DFT results

We ran PBEsol+D3 on BaLuO6Br (P312) (at 6 GPa) and found that its volume is 14.5 Å^3/atom.